Computed values

| Compound | Symmetry | Theory | Energy of mixing from YCuO2 and InCuO2 in the R-3m structure [meV/atom] |
|---|---|---|---|
| YInCu2O4 | P2/m | PET-OMAD-S (machine-learned potential) | 27.89 |